Task: estimate the HSE06 result for a defect pair of a missing Si atom and P replacing Si (VSi–PSi) in 4H-silicon carbide (space group P63mc, no. 186) (4H polytype, charge -1, spin 1, on the hexagonal site of Si and the quasi-cubic site of Si, about Cs symmetry, nucleus: C with 3 Si at 1.82 Å, 3.32 Å from the atom with the most spin).
Answer: isotropic ¹³C hyperfine coupling constant 62.1 MHz, b(¹³C) (where A∥ = a + 2b) 19.1 MHz, Voronoi atomic spin population ρ 0.439 electrons, atomic s spin population ρ_s (PAW sphere) 0.024 electrons and p-projected spin magnetization within the atom's PAW sphere 0.220 electrons